DFT results

formula  symmetry  case  method  remark  Marcus barrier for electron capture in charge state +1 [eV]  classical barrier for hole capture at charge state 0 (configuration-coordinate diagram) [eV]  ΔEb for h⁺ capture (Marcus), initial charge state 0 [eV]
InGaZnO4  P2/m  interstitial O, with its cations ordered, net spin 1 μB at charge +1 and 0 μB at charge 0  DD-r²SCAN  from an extrapolated curve; such barriers missed their lab check, and real ones can be far lower  0.31  0.00  0.01